Simulation summary

Formula & Symmetry & System & Method & Result \\
\hline
AlSiTe & R-3m, No. 166 & 2D slab, 2-layer-thick film & HSE06 & EA 3.24 eV \\
Mo3WSb6 & Cm & - & PET-MAD-S 1.6 (machine-learned potential) & arithmetic mean of the Voigt and Reuss shear moduli 57.20 GPa; polycrystalline Young's modulus (Hill) 142.2 GPa; maximum zone-centre vibrational frequency of the computational cell 261.8 cm^-1; ΔE$_{mix}$ vs. C2/m Mo$_{2}$Sb$_{3}$ and C2/m W$_{2}$Sb$_{3}$ 0.003 meV per atom; Poisson's ratio (Voigt–Reuss–Hill average) 0.243; polycrystalline longitudinal elastic wave velocity v$_{l}$ 4.247 km/s \\
V$_{5}$Ru$_{2}$(100) slab & C2/m, No. 12 & 13.9 Å thick & PBEsol & surface energy σ 3.43 J/m² \\
BaAg$_{2}$SiSe$_{2}$Te$_{2}$ & C2, No. 5 & neutral Si vacancy defect (v$_{\mathrm{Si}}$), supercell of 32 atoms & HSE06 & calculated largest gap near E$_{F}$ 1.358 eV; calculated HOMO-LUMO gap 1.358 eV \\
La$_{2}$RuIrP$_{2}$O$_{2}$ & P-4m2, No. 115 & neutral Ir vacancy defect (v$_{\mathrm{Ir}}$), 32-site supercell, all Δμ = 0 relative to the elemental phases & MACE-MPA-0 (machine-learned potential) & formation energy E$_{f}$ 2.04 eV \\
V$_{2}$NiCu(110) slab & P4/mmm, No. 123 & 3.5 Å thick & r2SCAN & average DOS within approximately ±0.2 eV of the Fermi level 1.559 states/eV per atom \\
Cd$_{4}$SnSe$_{5}$(100) slab & I4/mmm, No. 139 & 6.0 Å thick & r2SCAN & workfunction 4.60 eV \\
Mg2Sc6O & Fm-3m & (111) surface, 10.4 Å film & PBEsol & surface energy σ 1.27 J/m² \\
Ba2AgAuAs2 & P-6m2 & (11-20) surface, 9.1 Å film & HSE06 & calculated energy band gap 0.93 eV \\
HfNb$_{3}$WC$_{5}$ & R3m, No. 160 & - & r²SCAN+SOC & average DOS within approximately ±0.4 eV of the Fermi level 0.310 states/eV per atom \\
Ti$_{3}$MoIr$_{2}$(100) slab & Cmmm, No. 65 & 8.7 Å thick & SG4 & average DOS within approximately ±0.2 eV of the Fermi level 0.759 states/eV per atom \\
Mg3LaY2Ir3 & Amm2 & (010) surface, 18.8 Å film & mBEEF & calculated energy band gap 0.00 eV \\
Cr3GaC2 & P63/mmc & - & PBEsol & average DOS within approximately ±0.4 eV of the Fermi level 0.980 states/eV per atom; spin polarisation of the electronic states near the Fermi level 7.59 %; maximum atom-resolved spin moment 0.670 μB \\
Ti2IrRhCo2Al2 & P-4m2 & neutral Rh vacancy, 32-atom cell, from the pure elements & r2SCAN & formation energy E$_{f}$ 2.97 eV \\
Zr$_{2}$TaSe$_{4}$STe & Cm, No. 8 & - & r²SCAN+D3(BJ) & formation energy per atom -1.28 eV/atom \\
V$_{5}$Ni(010) slab & Cmmm, No. 65 & 12.0 Å thick & MEAM (force field) & surface energy σ 2.24 J/m² \\
Sn2GeSi & Ama2 & (100) surface, 8.5 Å film, hydrogen-capped & HSE06 & calculated energy band gap 1.43 eV \\
BaCaAu2 & P4/mmm & - & PBEsol & average DOS within approximately ±0.2 eV of the Fermi level 0.659 states/eV per atom; mean Fermi speed 5.263 10⁵ m/s; arithmetic mean of the Voigt and Reuss shear moduli 19.94 GPa; polycrystalline Young's modulus (Hill) 52.46 GPa; elastic constant C$_{11}$ 68.46 GPa; elastic constant C$_{12}$ 33.85 GPa \\
Sc$_{3}$Ni$_{7}$P$_{4}$ & C2/m, No. 12 & Pt substituting for Ni (Pt$_{\mathrm{Ni}}$) (site 2 of 4), substituted fraction x = 1/14 & optB88-vdW & average DOS within approximately ±0.4 eV of the Fermi level 0.594 states/eV per atom \\
CoCl3 & C2/m & sheet, 3 layers & r²SCAN+rVV10 & mean distance to the closest neighbouring atom 2.238 Å; z$_{max}$ − z$_{min}$ of the atomic positions 13.83 Å; mean interlayer distance 5.649 Å \\
CdI2-type silicon(IV) sulfide & P-3m1, No. 164 & 2D slab, 2-layer-thick film & r²SCAN+D3(BJ) & EA 4.98 eV \\
TaIr & P4/mmm & - & PBEsol & average DOS within approximately ±0.4 eV of the Fermi level 0.741 states/eV per atom \\
ZrTa$_{5}$Mo$_{6}$ & Immm, No. 71 & - & PBEsol & incompressibility 230 GPa \\
ordered Zr$_{0.5}$Ti$_{0.5}$N & P-3m1, No. 164 & neutral Ti-on-Zr antisite (Ti$_{\mathrm{Zr}}$) (site 2 of 2), supercell of 48 atoms & r2SCAN & average DOS within approximately ±0.4 eV of the Fermi level 0.381 states/eV per atom \\